## InGaZnO4 (R3m), uniaxial strain ∥ [1-100]: +1.5%, transverse dimensions constant
PBEsol results
elastic strain energy: 2.034 meV atom⁻¹
σ_uniaxial (tensile > 0): 3.667 GPa

## TeO3 (R-3c), -1.6% uniaxial strain along [0001]
PET-OMat-S (machine-learned potential) results
elastic strain energy: 1.842 meV atom⁻¹
σ_uniaxial (tensile > 0): -2.977 GPa

## InBN2 (P-4m2), -0.75% biaxial strain parallel to (110)
r2SCAN+rVV10 results
elastic strain energy: 1.385 meV atom⁻¹
average in-plane stress (σxx + σyy)/2 (tensile > 0): -2.869 GPa

## Rb2KTeH (P4/mmm), ε_[100] = +2%, uniaxial
WC results
elastic strain energy: 1.173 meV atom⁻¹
σ_uniaxial (tensile > 0): 0.616 GPa

## SrCaBi2O6 (R3), -2.25% biaxial strain in the (10-10) plane
PBEsol+D3(BJ) results
elastic strain energy: 6.694 meV atom⁻¹
average in-plane stress (σxx + σyy)/2 (tensile > 0): -3.276 GPa

## SrCdCu4O6 (Pmm2), +2.4% biaxial strain parallel to (001)
MACE-MPA-0 (machine-learned potential) results
elastic strain energy: 9.192 meV atom⁻¹
average in-plane stress (σxx + σyy)/2 (tensile > 0): 4.851 GPa

## SrCaS2 (R-3m), +3% biaxial strain in (10-10), no Poisson relaxation
AM05 results
elastic strain energy: 17.40 meV atom⁻¹
average in-plane stress (σxx + σyy)/2 (tensile > 0): 3.485 GPa

## half-Heusler TiPtGe (F-43m), +2% uniaxial strain along [001]
PBEsol results
elastic strain energy: 2.330 meV atom⁻¹
σ_uniaxial (tensile > 0): 2.259 GPa

## CsRbNaAlH6 (F-43m), +1% biaxial strain in the (001) plane, other dimensions held
PET-MAD-S 1.6 (machine-learned potential) results
elastic strain energy: 0.521 meV atom⁻¹
average in-plane stress (σxx + σyy)/2 (tensile > 0): 0.538 GPa

## Cu2ZnGeTe4 (I-4), ε_[100] = -1%, uniaxial
SevenNet-l3i5 (machine-learned potential) results
elastic strain energy: 0.259 meV atom⁻¹
σ_uniaxial (tensile > 0): -0.294 GPa

## VPbO2 (R-3m), ε_[1-100] = +1%, uniaxial
CHGNet 0.3.0 (machine-learned potential) results
elastic strain energy: -0.360 meV atom⁻¹
σ_uniaxial (tensile > 0): -0.087 GPa

## CdGaSbS (R3m), -2.4% biaxial strain in (11-20), no Poisson relaxation
PET-MAD-S 1.6 (machine-learned potential) results
elastic strain energy: 12.45 meV atom⁻¹
average in-plane stress (σxx + σyy)/2 (tensile > 0): -3.239 GPa

## 4H-SiC (P6_3mc), +0.5% biaxial strain parallel to (10-10)
GFN1-xTB (tight binding) results
elastic strain energy: 0.793 meV atom⁻¹
average in-plane stress (σxx + σyy)/2 (tensile > 0): 2.243 GPa

## NaGaO2 (R-3m), +3% biaxial strain in the (0001) plane, other dimensions held
r2SCAN results
elastic strain energy: 21.71 meV atom⁻¹
average in-plane stress (σxx + σyy)/2 (tensile > 0): 10.64 GPa

## scheelite LuVO4, +2.4% biaxial strain parallel to (110)
PBEsol results
elastic strain energy: 9.129 meV atom⁻¹
average in-plane stress (σxx + σyy)/2 (tensile > 0): 5.421 GPa

## HfSn2PtS8 (C2/m), +1.5% biaxial strain parallel to (100)
r2SCAN results
elastic strain energy: 2.247 meV atom⁻¹
average in-plane stress (σxx + σyy)/2 (tensile > 0): 1.019 GPa

## MgBi2O6 (P4_2/mnm), ε_[001] = +3%, uniaxial
N12 results
elastic strain energy: 6.913 meV atom⁻¹
σ_uniaxial (tensile > 0): 5.866 GPa

## Cu2HgSnTe4 (I-42m), +2.25% biaxial strain in the (001) plane
PBEsol results
elastic strain energy: 4.822 meV atom⁻¹
average in-plane stress (σxx + σyy)/2 (tensile > 0): 1.149 GPa

## t-ZrO2, +1.5% [100]/[001] shear strain
r2SCAN results
elastic strain energy: 0.213 meV atom⁻¹
τ_shear: 0.406 GPa

## Ga3AlP2As2 (Fmm2), +1.8% [010]/[001] shear strain
TM results
remark: doubtful: the cell isn't fully relaxed
elastic strain energy: 0.962 meV atom⁻¹
τ_shear: 1.122 GPa

## B3As2Sb (Imm2), ε_[010] = +1.5%, uniaxial
TM results
elastic strain energy: 2.706 meV atom⁻¹
σ_uniaxial (tensile > 0): 3.895 GPa

## In3Ga3SSe5 (Cm), +1% biaxial strain parallel to (001)
rVV10 results
elastic strain energy: 0.942 meV atom⁻¹
average in-plane stress (σxx + σyy)/2 (tensile > 0): 0.531 GPa

## rock-salt CaO (Fm-3m), -1.6% biaxial strain in the (111) plane
LDA results
elastic strain energy: 5.757 meV atom⁻¹
average in-plane stress (σxx + σyy)/2 (tensile > 0): -4.415 GPa

## Y2BiO2 (I4/mmm), -2.4% biaxial strain parallel to (100)
r2SCAN results
remark: doubtful
elastic strain energy: 7.570 meV atom⁻¹

## RbK2H2F (I4/mmm), +1.5% biaxial strain in (001), no Poisson relaxation
r2SCAN results
elastic strain energy: 1.512 meV atom⁻¹
average in-plane stress (σxx + σyy)/2 (tensile > 0): 0.691 GPa

## CaO2 (C2/c), +2% uniaxial strain along [010]
PBEsol results
elastic strain energy: 1.933 meV atom⁻¹
σ_uniaxial (tensile > 0): 2.553 GPa

## GaGeP (P3m1), +1.5% [0001]/[11-20] shear strain
PBEsol results
elastic strain energy: 0.676 meV atom⁻¹
τ_shear: 0.686 GPa

## cubic antiperovskite Sr3SnO, ε_[001] = +1.6%, uniaxial
AM05 results
elastic strain energy: 1.647 meV atom⁻¹
σ_uniaxial (tensile > 0): 1.253 GPa

## alpha-Li2O, ε_[001] = +3%, uniaxial
r2SCAN results
elastic strain energy: 4.712 meV atom⁻¹
σ_uniaxial (tensile > 0): 6.279 GPa

## ferroelectric LiTaO3 (R3c), +1.5% uniaxial strain along [0001]
PBEsol results
elastic strain energy: 1.635 meV atom⁻¹
σ_uniaxial (tensile > 0): 3.343 GPa

## ZnCd4SSe4 (Imm2), +4.5% [100]/[010] shear strain
Stillinger-Weber (force field) results
elastic strain energy: 4.459 meV atom⁻¹
τ_shear: 1.217 GPa

## InGa2P2As (I-4m2), +2.4% biaxial strain parallel to (001)
BEEF-vdW results
elastic strain energy: 8.141 meV atom⁻¹
average in-plane stress (σxx + σyy)/2 (tensile > 0): 2.269 GPa